DFT results

Compound & Symmetry & System & Functional & Remark & Mean atomic volume [Å^3/atom] \\
\hline
wolframite-type NiMoO4 & P2/c & +1% biaxial strain in the (010) plane & HSE12s & not the ground state & 10.6 \\